Formula  Symmetry  Method  Result
In₃NaK₂I₆  C2/m  r2SCAN+rVV10  distance between the nearest sodium and iodine atoms 3.14 Å; distance between the nearest indium and iodine atoms 3.37 Å; distance between the nearest potassium and iodine atoms 3.43 Å
AuAg₄Sb  Pm  DFT (r2SCAN)  unscreened plasma energy of the conduction electrons 5.90 eV; smallest principal value of unscreened ħω_p 5.29 eV; position of the lowest plasmon resonance 9.37 eV; plasmonic FOM (−Re ε/Im ε) at 633 nm 0.93; α_s (opaque sample) 28 %; visible light transmittance of a 10 nm film 28 %